{"formula": "monoclinic Pd₂RuY₈", "sg": "C2/m", "xc": "r2SCAN meta-GGA", "V/N [A^3/atom]": 26.1}